{"formula": "NiMo", "sg": "P-6m2", "xc": "WC", "density of states within about 0.2 eV of the Fermi energy [states/eV per atom]": 0.971, "average vF [10⁵ m/s]": 4.391}